Simulation summary

Within TASK, C substituting for Si near the SiO2/4H-SiC interfaces on the (0001) and (000-1) faces, model 3 (4.1 Å from the Si-face 4H-SiC (0001) interface (interface 1) into the amorphous SiO2, bonded to 4 O) (remark: one site in one model; shallow levels aren't counted; includes a wider rearrangement of the stack) is found to have a stable net charge throughout the forbidden gap of the 4H polytype of SiC of 0.00 e.